Compound	System	Functional	Remark	Nuclear quadrupole coupling constant C_Q of ¹⁷O [MHz]	EFG tensor asymmetry
a-GaZnO (Ga:Zn = 5:1)	O atom (bonded to 3 Ga; 2.62 Å from the defect) (the lower in coupling of 2 such) at interstitial H (charge -1; as H on metal; nearest metals Ga at 1.6 Å, Ga at 2.6 Å, Ga at 2.7 Å, Ga at 2.8 Å and Zn at 2.9 Å)	r²SCAN	such values missed their lab check; a learned potential made the glass; usually not the lowest form at this charge; the sign means little, as η is near 1	3.91	0.91